{"formula": "Cd3Mg3Se2Te4", "sg": "Cm", "xc": "HSE12s", "theoretical energy gap [eV]": 2.3}
{"formula": "TiRh", "sg": "P4/mmm", "case": "+3% uniaxial strain along [001]", "xc": "TM", "mean carrier speed at the Fermi energy [10⁵ m/s]": 3.596, "ΔE vs. the undeformed cell [meV/atom]": 6.242, "uniaxial stress σ (positive in tension) [GPa]": 5.105}
{"formula": "Sn2S3Se", "sg": "C2/m", "case": "-1% biaxial strain in the (001) plane", "xc": "CHGNet 0.3.0+D3(BJ) (machine-learned potential)", "cell volume per atom [Å³/atom]": 23}
{"formula": "MgCu2-type ScNi2", "xc": "AM05", "remark": "without LO-TO splitting", "top zone-centre optical mode [1/cm]": 378}
{"formula": "Sc4Ag2TlAl", "sg": "R-3m", "xc": "GGA-PBEsol", "density of electronic states g(E) within roughly 0.2 eV on either side of the Fermi level [states/eV per atom]": 0.829}
{"formula": "RbTmSe2", "sg": "R-3m", "xc": "GGA-PBEsol", "density of electronic states g(E) within roughly 0.2 eV on either side of the Fermi level [states/eV per atom]": 2.251, "mean carrier speed at the Fermi energy [10⁵ m/s]": 0.549, "spin polarization near the Fermi level [%]": -90.36, "maximum spin magnetic moment on a single atom [Bohr magnetons]": 1.587}
{"formula": "CrPt2Cd", "sg": "P4/mmm", "case": "+2.4% uniaxial strain along [110]", "xc": "GGA-PBEsol", "cell volume per atom [Å³/atom]": 15}
{"formula": "KIrSe2", "sg": "P-3m1", "case": "on the lattice of KIrS2", "xc": "HSE06 hybrid DFT", "single-crystal elastic constant C33 [GPa]": 149.7, "single-crystal elastic constant C44 [GPa]": 53.53, "Poisson's ratio ν_H in the Hill approximation": 0.324, "longitudinal sound velocity v_l (polycrystalline) [km s⁻¹]": 4.690, "isotropic aggregate V_S [km s⁻¹]": 2.394, "θ_D^el [K]": 293.1}
{"formula": "Co7Al", "sg": "Fm-3m", "case": "+2.25% biaxial strain in the (001) plane", "xc": "MEAM (force field)", "ΔE vs. the undeformed cell [meV/atom]": 6.443, "average in-plane normal stress (+ tensile, − compressive) [GPa]": 3.675}
{"formula": "strontium orthovanadate", "sg": "C2", "case": "+0.8% biaxial strain in the (001) plane", "xc": "HSE06 hybrid DFT", "theoretical direct gap E_g,dir [eV]": 5.426, "measured": "unstrained Sr3V2O8 (rhombohedral, R-3m): optical gap 3.85 eV (fundamental absorption boundary, optical absorption)"}
{"formula": "ordered SrTe0.25Se0.75", "sg": "Imma", "xc": "PET-MAD-S 1.6+D3(BJ) (machine-learned potential)", "isotropic aggregate V_S [km s⁻¹]": 2.480, "θ_D^el [K]": 257.9}
{"formula": "caesium oxide", "sg": "Pnnm", "xc": "SCAN", "total energy with respect to the R-3m structure [meV/atom]": 57.38}
{"formula": "TiCr2Pt9", "sg": "P4/mmm", "xc": "MACE-MPA-0 (machine-learned potential)", "single-crystal elastic constant C44 [GPa]": 119.1, "Poisson's ratio ν_H in the Hill approximation": 0.313, "longitudinal sound velocity v_l (polycrystalline) [km s⁻¹]": 4.678, "isotropic aggregate V_S [km s⁻¹]": 2.440, "θ_D^el [K]": 327.9}
{"formula": "YWO4", "sg": "Cmmm", "xc": "r2SCAN meta-GGA", "cell volume per atom [Å³/atom]": 13}
{"formula": "RuCo2NiSi2", "sg": "P3m1", "xc": "GGA-PBEsol", "cell volume per atom [Å³/atom]": 11}
{"formula": "Sr2MgPd4Sb3", "sg": "P-4m2", "case": "+3.6% biaxial strain in the (100) plane, other dimensions held", "xc": "r2SCAN meta-GGA", "remark": "doubtful", "ΔE vs. the undeformed cell [meV/atom]": 31.79}